DFT results

formula, space group, case, method, remark, theoretical band gap [eV], experimental value
HfTi4S10, C2/m, +1.6% biaxial strain in the (001) plane, GW (G₀W₀@r2SCAN), -, 1.05, -
Zr2TiAu, No. 123, "+1.6% biaxial strain in the (100) plane, other dimensions held", r2SCAN-L, -, 0.00, -
HfAlC2, No. 123, -2.4% uniaxial strain along [001], MS0, -, 0.00, -
MgLu2HfO6, No. 148, -, HSE06 hybrid DFT, -, 6.00, -
CdGa4Bi4Se, R3m, -, DFT-LDA, -, 0.00, -
Ba2MgSeO6, No. 225, -, HSEsol+SOC, -, 2.81, -
CoSi, No. 166, -, vdW-DF-cx, -, 0.00, -
Ca4Zn3CdSi4, No. 44, -, r2SCAN meta-GGA, -, 0.00, -
Ca2CuBi, Immm, -, r2SCAN meta-GGA, -, 0.00, -
NaInSTe, No. 9, -, sX-LDA, -, 2.01, -
YCuSnS3, No. 11, -, GGA-PBEsol, -, 1.19, -
Mg3ZnO4, Pmm2, -, DD-RSH-CAM, -, 5.50, -
HfMo2TiN2, No. 6, -, vdW-DF-cx, -, 0.00, -
BeZnGe2As4, I-4, +4.5% shear strain between [100] and [001], HSE06 hybrid DFT, -, 1.03, -
YZn, No. 63, on the lattice of YAl, HSE06 hybrid DFT, doubtful: it relaxed to a cell whose proportions differ from the given one's by over 8%, 0.00, "unstrained YZn (Pm-3m): band gap 0 eV (a metal, no gap)"
AlB2N3, No. 156, -, evGW0@r2SCAN, -, 4.82, -